Computed values

At the hybrid DFT (HSE06) level, an O vacancy near the interface of amorphous La2O3 on amorphous SiO2 (1.6 Å into the amorphous SiO2 from interface 1, at a site bonded to 2 Si) (remark: one site in one model; a metastable level; a nearby site is lower; a lower state of another sort isn't counted; this method missed its lab check) shows a defect level (+1/0) above E_V of a-La2O3 of 0.70 eV, a (+1/0) charge transition level below the CBM of amorphous La2O3 of 4.02 eV, a defect level (+1/0) above E_V of a-SiO2 of 2.74 eV and a (+1/0) charge transition level below the CBM of amorphous SiO2 of 4.74 eV.